Computed values

Formula	Space group	Case	Method	Remark	Result
cubic yttrium oxide	Ia3̄	fluorine–fluorine complex (FO–FO), charge 0, atom: F with 4 Y at 2.32 to 2.46 Å, 1 F at 2.48 Å and 4 O at 2.58 to 2.71 Å, part of the defect	PBEsol ΔSCF on r2SCAN geometries	such values missed their lab check, which had only other elements	core-level F 1s binding-energy shift (relative to F on O's site at charge +1) -1.41 eV
tetragonal strontium titanate	I4/mcm	technetium at the titanium position (TcTi), charge -1, spin 1, about C2h symmetry, nucleus: O with 1 Ti at 1.93 Å, 1 Tc at 1.98 Å and 2 Sr at 2.68 to 2.69 Å, 1.98 Å from the atom with the most spin, mean of 2 alike	r2SCAN on HSE06 geometries	some of the distortion may be the host's own; in a test radical the isotropic part was over 25% off the all-electron value	isotropic ¹⁷O hyperfine coupling a -4.28 MHz; axial ¹⁷O hyperfine coupling b (A∥ = a + 2b) 3.21 MHz
hydroxylated anatase TiO2(001), with 4.7 terminal OH per nm²	-	surface Ti atom (bonded to 6 O; 1.5 Å below the adsorbate-free surface's top heavy atom) beside intact adsorbed trisilylamine, coverage 0.78 per nm²	r2SCAN+rVV10	the real surface's full reconstruction is left out	shortest bond length Ti-O 1.81 Å; longest bond length Ti-O 2.14 Å
4H-silicon carbide	-	chlorine–fluorine complex (Cl_C–Fᵢ), 4H polytype, charge -1, spin 1/2, on the hexagonal site of C, about C1 symmetry, nucleus: Si with 3 C at 1.83 to 1.84 Å, 1 Cl at 2.53 Å and 2 Si at 2.64 Å, with the most spin	DD-PBE0 on HSE06 geometries	the isotropic part lacks core polarization	isotropic ²⁹Si hyperfine coupling a -78.2 MHz; axial ²⁹Si hyperfine coupling b (A∥ = a + 2b) -44.3 MHz
cristobalite-like germanium diselenide	I4̄2d	niobium at the germanium position (NbGe), with the pure elements as reservoirs	HSE06	a hybrid suits this metal reservoir poorly; not checked against measurements	formation energy with Fermi level in mid gap -0.55 eV; most stable charge with Fermi level in mid gap 0.00 e; formation energy with Fermi level at valence band top (charge +1) -1.35 eV; formation energy with Fermi level at valence band top (charge 0) -0.55 eV; formation energy with Fermi level at valence band top (charge -2) 3.05 eV
amorphous SiO2 with 4.1 OH per nm²	-	band of the Si-O stretch of OH bonded to Si (mixed with the bend of OH bonded to Si; motion of the slab's own bonds; the higher in wavenumber of 2 such; one mode per cell) at the reacting site before the step O-H* + SiMe3(NEt2) → O-SiMe2(NEt2)* + CH4, 1.5 nm² cell	r2SCAN+rVV10	not checked against measurements; one small patch, and a learned potential made the glass	infrared intensity (per cell, field normal to the surface) 1.9 km/mol
interstitial H atom near the interface of a GeO₂ layer on Ge(001)	-	0.3 Å into the amorphous GeO2 from interface 2, bonded to 1 O at charge +1, bonded to 1 Ge at charge -1	HSE06	one site in one model; a metastable level; its rebonding leaves an atom further out short of a bond; this method missed its lab check	transition level above valence band of Ge (0/-1) 0.36 eV; transition level below conduction band of Ge (0/-1) 0.30 eV; transition level above valence band of amorphous GeO2 (0/-1) 3.54 eV; transition level below conduction band of amorphous GeO2 (0/-1) 1.65 eV
wet-chemical oxidation by H₂O₂ with added F⁻ of the Si-C bond of Si(OH)₂F-CH₂SiH₃, a molecular cluster representing SiC or SiCO, in water	-	3 further explicit waters, etchant at 1 mol/L, its parts already together, multistep oxidation	ωB97M-V/SMD//B3LYP-D4	this method missed its lab check; probably too high, as this functional overestimates saddles with a long O-O bond	electronic energy of the second transition state relative to the separated reactants (C-O forms, Si-C breaks, O-O breaks and H transfer) 89.9 kJ/mol
isolated Fe adatom at the B-type step (triangular microfacet) on Ag(111)	-	-	transition-state theory on r2SCAN+rVV10	this method missed its lab check on barriers; the prefactor is assumed, and may be tenfold off; only a scale, as the barrier is under 3 kT	rate per path of descending the step by exchange (250 °C) 2.3e+11 s⁻¹; rate per path of descending the step by exchange (400 °C) 3.8e+11 s⁻¹
HfSiO4	I41/amd	B on Si's site next to Si on Hf's site, charge -1, Cs symmetry	HSE06 at r2SCAN's lattice	-	mean distance from B to 2 O neighbours (for the defect's B, 96-site cell, one k-point) 1.447 Å
Ti at the Si site with added H near the interface of a HfO₂/SiO₂ bilayer on Si₀.₇₅Ge₀.₂₅(001) strained to match Si	-	3.2 Å into the Si0.75Ge0.25 from interface 1, the upper (001) face of Si0.75Ge0.25 against SiO2	HSE06	one site in one model; the passivant doesn't stay bonded at the defect	net spin moment (charge state 0) 1 μB; largest Hirshfeld spin of one atom, on Ti (charge state 0) 0.75 μB
pristine Mo(110) slab	-	band of the antisymmetric Mo-O stretch of O bonded to three Mo (the lower in wavenumber of 2 such; one mode per cell) at the reacting site after the step OMe* → O* + CH3* (earlier: OMe is adsorbed alone), 1.1 nm² cell	rev-vdW-DF2	not checked against measurements; the product may have lower forms	infrared intensity (per cell, field normal to the surface) 0.1 km/mol
rearranged form of amorphous HfO2 with F, then modified (added HF: 1.7 per nm²)	-	recoil ejection of HfF from the surface, kick along the outward normal to the group HfF as a whole, which has 4 Hf-F and 1 Hf-O bonds to the surface and whose Hf lies 1.84 Å below the highest atom, 1.19 nm² cell at 0 K, one trajectory after a recoil of 12.23 eV, the departing fragment being the kicked atoms with any ligands that hung on them, less any that have broken away	r2SCAN molecular dynamics	may be off, as the trajectory didn't conserve energy well; a learned potential made the glass	rise of the departing fragment (at 191.8 fs) 3.51 Å; rise of the departing fragment (at 250.3 fs) 4.00 Å; rise of the departing fragment (at 305.8 fs) 4.50 Å; rise of the departing fragment (at 368.8 fs) 5.01 Å
normal Si-O bond close to the Si(001)/SiO₂ interface	-	0.7 Å into the amorphous SiO2 from interface 1, total charge 0, reaction: among the atoms of Si-O + HCl, a step that breaks Cl-H and forms Si-Cl and O-H	r2SCAN+rVV10 + transition-state theory with a kT/h prefactor	one path at one site in one model; a more direct path may be much lower; not checked against measurements	log10 of the zero-point-corrected forward rate per second (at 125 °C) -8.5; log10 of the zero-point-corrected forward rate per second (at 400 °C) 0.5; log10 of the zero-point-corrected reverse rate per second (at 125 °C) 10.9; log10 of the zero-point-corrected reverse rate per second (at 400 °C) 12.0
(Ga, Lu) co-doped layered hexagonal AlN with 12.5% Ga and 12.5% Lu on the cation sites, layers held flat	-	stress-free, one quasi-random Al36Ga6Lu6N48 cell	r2SCAN+rVV10	-	mean Bader charge of Al 2.52 e; mean Bader charge of Lu 1.92 e; mean Bader charge of Ga 1.70 e; mean Bader charge of N -2.34 e
second transition state for Zr–O bond breaking in ZrO₂ wet etching by aqueous F⁻ (cluster model Zr(OH)₃-OZr(OH)₃)	-	4 further explicit waters, etchant at 1 mol/L, a path on which the metal first binds the new group; at this point: Zr-O breaks	B3LYP-D4/C-PCM	-	Zr-O distance (bond to the leaving group) 2.972 Å; magnitude of the imaginary frequency 58 cm-1
Ge(100)-(2×1) surface made up of H–Ge–Ge–OH dimers with all OH groups on one side of the row	-	band of the Ge-O stretch of OH bonded to Ge (3 modes per cell) at the reacting site before the step O-H* + MoO2Cl2 → O-MoO2Cl* + HCl, 1.3 nm² cell	PBEsol	not checked against measurements	infrared intensity (per cell, field normal to the surface) 71 km/mol
reaction Co(iPr-dad)2(g) + SiH3N(CH3)2(g) → CoSi(s) + iPr-dad(g) + CH3CH(CH3)NCCHNC(CH3)CH3(g) + CH3NCH2(g) + 3 H2(g)	-	iPr-dad: 1,4-diisopropyl-1,4-diazabutadiene	optB88-vdW//rev-vdW-DF2	this method missed its lab check, putting depositions too far uphill	electronic reaction energy 2.60 eV; reaction free energy with each gas at 1 bar (200 °C) -0.75 eV; reaction free energy with each gas at 1 bar (300 °C) -1.34 eV; reaction free energy with each gas at 1 bar (400 °C) -1.93 eV
bare GaN(10-10)	-	surface N atom (bonded to H and 3 Ga; level with the adsorbate-free surface's top heavy atom) beside reacted H2O (split into OH (on Ga) and H (on N)), coverage 1.01 per nm²	r2SCAN+rVV10	other products may be lower	bond length N-H 1.02 Å; shortest bond length N-Ga 1.94 Å; longest bond length N-Ga 1.95 Å
2H-stacked MoTe₂ (P63/mmc) in which iodine substitutes for 1% of the tellurium atoms (impurity density 2.6×10²⁰ cm⁻³)	-	bulk layered crystal, periodic array of neutral dopants, at the undoped r2SCAN+rVV10 lattice, site symmetry 3m	r2SCAN+rVV10	not checked against measurements	mean nearest-neighbor distance of I 2.755 Å; displacement of I from the lattice site 0.05 Å; mean nearest-neighbor distance of the replaced atom in the undoped host 2.722 Å
Ti	P63/mmc	free-standing 0.58 nm diameter [0001] nanowire, 7 atoms per repeat	RPBE on rescaled r2SCAN geometries	not checked against measurements; partly reconstructed from the ideal cut	excess energy over the bulk crystal (0 K) 1.505 eV/atom; excess energy per nominal surface area (0 K) 1.97 J/m²
β-gallium oxide	C2/m	germanium–nitrogen complex (GeGa–NO), charge 0, at a 4-fold site of Ga and a 4-fold site of O, Cs symmetry, local vibrational mode: the only one, mainly a stretch of Ge-N	r2SCAN	its lab check passed, but had no case like this	isotope shift of the harmonic wavenumber (¹⁵N in place of ¹⁴N at the defect's N) -22.6 cm-1
amorphous In-Ga oxide (In:Ga = 1:1)	-	Ga atom (bonded to 5 O; to 6 O without the defect; 2.24 Å from the defect) at an O vacancy with one H 3.2 Å away (charge -1; as H on metal; the missing O was bonded to 1 In and 2 Ga; the metals nearest to the vacant site are In at 1.7 Å, Ga at 1.7 Å, Ga at 2.2 Å, Ga at 2.6 Å and Ga at 3.5 Å)	LAK on r2SCAN geometries	such values missed their lab check; a learned potential made the glass; metals trap two of the electrons, and in HSE06 such forms are almost never as stable as charge +1; includes a lasting rearrangement of the glass	quadrupole coupling C_Q of ⁷¹Ga -20.5 MHz
O in-diffusion saddle point at the (101̄1)-oriented Ru surface	-	the most weakly bound atom of an adsorbed layer of 15.1 O atoms/nm² (10 per cell), with the others left on the surface, between its most stable site up to 2.15 Å deep and that 2.15 to 4.3 Å deep	rev-vdW-DF2	-	vibrational frequency of O in the fixed host (lower of two modes across the path) 562 cm⁻¹; vibrational frequency of O in the fixed host (higher of two modes across the path) 699 cm⁻¹